Simulation summary

Al3Ga3N4Sb2 (P3m1) / PBEsol / heat of formation: -0.63 eV atom⁻¹